PBEsol ΔSCF on r2SCAN+rVV10 geometries gives a Cl atom (in Cl4Ta; bonded to Ta, and to Ga of the surface; Cl-Ta 2.40 Å, Cl-surface Ga 2.36 Å; one of 2 alike) of reacted TaCl5 (split into Cl4Ta (on Ga and O) and Cl (on Ga)) on clean (010) surface of β-Ga2O3 (coverage 0.73 per nm²) (remark: not checked against measurements; the surface is metastable, as it has a lower form; other products may be lower) a Cl 2p3/2 CLS relative to gas-phase TaCl5 (Cl bonded to Ta, averaged over 5 atoms) of -0.49 eV. PBEsol ΔSCF on r2SCAN+rVV10 geometries predicts that a Cl atom (in Cl3Hf; bonded to Hf; one of 3 alike) of reacted HfCl4 (split into Cl3HHfO (with OH from the slab, on O) and Cl (on Ge)) on Ge(100)-(2×1), with one OH and one H on each dimer, and every OH on the same side of the row (coverage 0.78 per nm²) (remark: not checked against measurements; other products may be lower) has a Cl 2p3/2 core-electron binding energy shift (ΔCEBE) relative to Cl bound to Hf in an isolated HfCl4 molecule of -2.46 eV. r2SCAN ΔSCF on r2SCAN+rVV10 geometries predicts that a Cl atom (bonded to Mo; Cl-Mo 2.26 Å; one of 2 alike) of intact adsorbed MoCl5 on p(2×2)-O/Ir(111) (0.25 ML, fcc hollow) (coverage 0.98 per nm²) (remark: not checked against measurements; may be in another magnetic state; at best metastable, as a reacted form is lower; a bond of the surface opens) has a Cl 2p3/2 binding energy shift relative to Cl bonded to H in gas-phase HCl (work function of the adsorbate-free surface added) of -4.46 eV, a Cl 2p3/2 BE shift, initial-state part (adsorbate-free surface WF added, reference: Cl bonded to H in gas-phase HCl) of 0.18 eV and a Cl 2p3/2 BE shift due to final-state effects, referenced to Cl bound to H in HCl vapor (WF of the adsorbate-free surface added to the BE) of -4.64 eV. r2SCAN ΔSCF on r2SCAN+rVV10 geometries predicts that a Cl atom (bonded to Ta) of intact adsorbed TaCl5 on clean Co(0001) (coverage 1.19 per nm²) (remark: not checked against measurements; a charge-transfer final state, so the main line may lie higher) has a ΔEB(Cl 2p3/2) + Φ(adsorbate-free surface), relative to the average over 5 Cl bonded to Ta in gaseous TaCl5 of -3.17 eV and a final-state (screening) part of the Cl 2p3/2 shift (relative to Cl bonded to Ta in gaseous TaCl5, a mean over 5 such atoms, after adding the adsorbate-free surface's work function) of -1.99 eV. r2SCAN ΔSCF on r2SCAN+rVV10 geometries predicts that a Cl atom (in Cl5Si2; bonded to Si, and to Al of the surface) of reacted Si2Cl6 (split into Cl5Si2 (on Al) and Cl (on Al)) on clean Al(111) (coverage 0.91 per nm²) (remark: not checked against measurements; other products may be lower) has a Cl 2p3/2 binding energy shift relative to Cl bonded to Si in gas-phase Si2Cl6 (work function of the adsorbate-free surface added) of -2.98 eV, a Cl 2p3/2 BE shift, initial-state part (adsorbate-free surface WF added, reference: Cl bonded to Si in gas-phase Si2Cl6) of -0.43 eV and a Cl 2p3/2 BE shift due to final-state effects, referenced to Cl bound to Si in Si2Cl6 vapor (WF of the adsorbate-free surface added to the BE) of -2.55 eV. r2SCAN ΔSCF on r2SCAN+rVV10 geometries gives a Cl atom (in Cl2Ti; bonded to Ti, and to Zn of the surface) of the adsorbed product of the step TiCl3* → TiCl2* + Cl* (earlier: TiCl4 dissociates at its bond to Cl) on bare wurtzite ZnO(10-10) (coverage 0.75 per nm²) (remark: not checked against measurements; the product may have lower forms) a Cl 2p3/2 core-electron binding energy shift (ΔCEBE) relative to Cl bound to Ti in an isolated TiCl4 molecule of -2.22 eV, an initial-state contribution to the chlorine 2p3/2 chemical shift from chlorine bonded to titanium in TiCl4 vapour of -1.05 eV and a Cl 2p3/2 core-level shift minus its initial-state part, relative to Cl bonded to Ti in gas-phase TiCl4 of -1.17 eV. r2SCAN ΔSCF on r2SCAN+rVV10 geometries predicts that a Cl atom (bonded to 2 Hf of the surface; Cl-surface Hf 2.54 to 2.76 Å) of reacted Si2Cl6 (split into Cl4Si2 (on O) and 2 × Cl (on Hf)) on pristine monoclinic HfO2(001) (coverage 0.95 per nm²) (remark: not checked against measurements; the surface is metastable, as it has a lower form; other products may be lower) has a Cl 2p3/2 core-electron binding energy shift (ΔCEBE) relative to Cl bound to Si in an isolated Si2Cl6 molecule of -2.86 eV, an initial-state contribution to the chlorine 2p3/2 chemical shift from chlorine bonded to silicon in Si2Cl6 vapour of -1.43 eV and a Cl 2p3/2 core-level shift minus its initial-state part, relative to Cl bonded to Si in gas-phase Si2Cl6 of -1.43 eV. r2SCAN ΔSCF on r2SCAN+rVV10 geometries predicts that a Cl atom (no bond to the surface; accepting 3 H bonds from N) of reacted HCl (split into Cl (with no bond to the surface) and H (on N)) on (111) face of TiN with NH filling all positions of the missing next nitrogen layer (coverage 1.08 per nm²) (remark: not checked against measurements; an idealized termination; other products may be lower) has a Cl 2p3/2 binding energy shift relative to Cl bonded to H in gas-phase HCl (work function of the adsorbate-free surface added) of -7.93 eV, a Cl 2p3/2 BE shift, initial-state part (adsorbate-free surface WF added, reference: Cl bonded to H in gas-phase HCl) of -4.69 eV and a Cl 2p3/2 BE shift due to final-state effects, referenced to Cl bound to H in HCl vapor (WF of the adsorbate-free surface added to the BE) of -3.24 eV.